DFT results

SevenNet-0 (machine-learned potential) predicts that HfCuZn6 (No. 123) (remark: doubtful: it relaxed to a cell whose proportions differ from the given one's by over 8%) has a bulk modulus of 107 GPa.
PET-OMAD-S (machine-learned potential) predicts that LaIn4AgS8 (R3m) has a bulk modulus of 63 GPa.
rVV10 predicts that TiSnPtS6 (No. 156) has a bulk modulus of 44 GPa.
PET-OMat-S (machine-learned potential) predicts that Sc2InN (No. 194) has a bulk modulus of 85 GPa.
HSE06+D3(BJ) predicts that BiGaO3 (No. 148) has a bulk modulus of 56 GPa.
PET-MAD-S 1.6 (machine-learned potential) gives Na2GaAlO4 (I-4) a bulk modulus of 79 GPa.
PET-OMat-S (machine-learned potential) predicts that YCuSi (No. 129) has a bulk modulus of 89 GPa.
HISS predicts that Mg2Sc2N2SO (No. 139) has a bulk modulus of 163 GPa.